According to PBEsol on HSE06 geometries, the Ga_Sn-In_Sn complex in rutile SnO2 [#136] (charge -1, spin 1/2, about Cs symmetry, nucleus: Sn with 6 O at 2.02 to 2.10 Å, 3.77 Å from the atom with the most spin) (remark: the isotropic part lacks core polarization) has an a_iso(¹¹⁹Sn) of 30.4 MHz and an anisotropic ¹¹⁹Sn hyperfine coupling constant b (A∥ = a + 2b) of -0.33 MHz.